Simulation summary

| Formula | Symmetry | System | Theory | Remark | A_iso(¹³C) [MHz] | Axial component b of the carbon-13 hyperfine tensor (A∥ = a + 2b) [MHz] | Spin-up minus spin-down electron count in the atom's Voronoi cell [electrons] |
|---|---|---|---|---|---|---|---|
| 4H-SiC | - | carbon–silicon complex (C_i–Si_C), 4H polytype, charge +1, spin 1/2, on the quasi-cubic site of C, about Cs symmetry, nucleus: C with 1 C at 1.43 Å and 3 Si at 1.81 to 1.85 Å, 1.43 Å from the atom with the most spin | PBEsol on HSE06 geometries | this charge is never the stable one | -9.03 | 7.06 | 0.068 |
| C | Fd-3m | O on C's site next to O on C's site, charge -1, spin 1/2, about Cs symmetry, nucleus: C with 4 C at 1.53 to 1.55 Å, 2.35 Å from the atom with the most spin | PBEsol on HSE06 geometries | - | 22.0 | 1.79 | 0.020 |